Sn2AuI7 (P-1) was studied in DFT-r2SCAN, where its D_calc equals 5.450 g/cm³, its mean nearest-neighbour distance equals 2.851 Å, its a equals 4.635 Å, its lattice parameter b equals 7.554 Å, its length of lattice vector c equals 12.38 Å and its average distance from Sn to its 8 nearest neighbors equals 3.430 Å. Within DFT-r2SCAN, L12 VNi3 (Pm-3m) is found to have a D_calc of 8.570 g/cm³, a mean nearest-neighbour distance of 2.496 Å, an a of 3.530 Å and a mean distance d_avg of the 12 nearest atoms from the Ni site of 2.496 Å. Within DFT-r2SCAN, monoclinic Pd10ZnIn (C2/m) is found to have a D_calc of 11.39 g/cm³, a mean nearest-neighbour distance of 2.738 Å, an a of 9.193 Å, a lattice parameter b of 8.320 Å, a length of lattice vector c of 4.817 Å and a β angle of the conventional unit cell of 99.94 degrees. trigonal RbCu3TeSe (P3m1) was studied in DFT-HSE06, where its D_calc equals 4.268 g/cm³, its mean nearest-neighbour distance equals 2.544 Å, its a equals 5.520 Å, its length of lattice vector c equals 7.117 Å and its mean distance d_avg of the 3 nearest atoms from the Te site equals 2.468 Å. tetragonal PbGaAlSe4 (P4/nbm) was studied in DFT-HSE06, where its D_calc equals 5.530 g/cm³, its mean nearest-neighbour distance equals 2.522 Å, its a equals 7.724 Å, its length of lattice vector c equals 6.238 Å and its mean distance d_avg of the 2 nearest atoms from the Se site equals 2.415 Å. Within DFT-r2SCAN, HgPb2ICl3 (Cm) is found to have a D_calc of 5.317 g/cm³, a mean nearest-neighbour distance of 2.955 Å, an a of 16.86 Å, a lattice parameter b of 4.429 Å, a length of lattice vector c of 7.983 Å and a β angle of the conventional unit cell of 117.3 degrees. Within DFT-HSE06, trigonal CsInCdBr6 (P312) is found to have a D_calc of 3.861 g/cm³, a mean nearest-neighbour distance of 2.815 Å, an a of 7.122 Å, a length of lattice vector c of 8.220 Å and a mean distance d_avg of the 6 nearest atoms from the In site of 2.697 Å. Within DFT-PBEsol, orthorhombic WNbO4 (Imm2) is found to have a D_calc of 5.711 g/cm³, a mean nearest-neighbour distance of 1.904 Å, an a of 4.109 Å, a lattice parameter b of 6.745 Å, a length of lattice vector c of 7.150 Å and a mean distance d_avg of the 5 nearest atoms from the Nb site of 1.987 Å. Within DFT-r2SCAN, tetragonal NbCo2Cu (P4/mmm) is found to have a D_calc of 9.423 g/cm³, a mean nearest-neighbour distance of 2.533 Å, an a of 3.794 Å, a length of lattice vector c of 3.358 Å and a mean distance d_avg of the 12 nearest atoms from the Co site of 2.583 Å. Within DFT-r2SCAN, monoclinic Y3LuGa4 (Cm) is found to have a D_calc of 6.383 g/cm³, a mean nearest-neighbour distance of 2.808 Å, an a of 8.625 Å, a lattice parameter b of 8.084 Å, a length of lattice vector c of 5.792 Å and a β angle of the conventional unit cell of 111.8 degrees. Cu2In2SO3 (Cm) was studied in DFT-r2SCAN (remark: doubtful: the cells may differ in a second way, such as a distortion that only some of them made, so their differences needn't come from the stated change), where its D_calc equals 6.178 g/cm³, its mean nearest-neighbour distance equals 1.982 Å, its ⟨d_NN⟩ for O equals 1.871 Å and its ⟨d_NN⟩ for S equals 2.134 Å. Within DFT-r2SCAN, rhombohedral NaHfS2 (R-3m) is found to have a D_calc of 5.702 g/cm³, a mean nearest-neighbour distance of 2.641 Å, an a of 3.638 Å, a length of lattice vector c of 20.24 Å and a mean distance d_avg of the 6 nearest atoms from the Hf site of 2.585 Å.